First-principles data

TiYNO2 (space group I212121, No. 24)
functional: AM05
electron effective mass: 0.75 electron masses

Rb2InBiI6 (space group R3)
functional: DFT-PBEsol
bulk modulus: 13 GPa

TiCu2Sr2Se5 (space group C2/m, No. 12)
functional: BEEF-vdW
remark: doubtful: it includes the strain energy of another functional's geometry
formation energy: -1.15 eV per atom

W5Zr4Ta (space group P4/mmm, No. 123), on the lattice of TaNb4W5
functional: optPBE-vdW
density of states within about 0.2 eV of the Fermi level: 1.325 states/eV per atom